First-principles data

Compound  Case  Functional  Result
the reactant complex of the gas-phase ligand exchange HfF4 + Zn(C2H5)2 → Hf(C2H5)F3 + Zn(C2H5)F  singlet  ωB97X-D3(BJ)  d(Zn–F) for the bond formed by the reaction 2.59 Å; Mayer bond order (MBO) of the Zn–F bond created during the reaction 0.07
product complex of the vapor-phase ligand redistribution MoF6 + Zn(C2H5)2 → Mo(C2H5)F5 + Zn(C2H5)F  S = 0  ωB97X-D3(BJ)  d(Zn–F) for the bond formed by the reaction 1.98 Å; Mayer bond order (MBO) of the Zn–F bond created during the reaction 0.32
gaseous ZnF(NH2)⁻  doublet, anion of: amidofluorozinc  ωB97X-D3(BJ)  Zn–F separation 1.889 Å; Zn–N separation 1.936 Å; F–Zn–N angle 120 deg
product complex of the vapor-phase ligand redistribution MoO2F2 + Zn(C2H5)2 → MoO2(C2H5)F + Zn(C2H5)F  S = 0  ωB97X-D3(BJ)  d(Zn–F) for the bond formed by the reaction 1.94 Å; Mayer bond order (MBO) of the Zn–F bond created during the reaction 0.40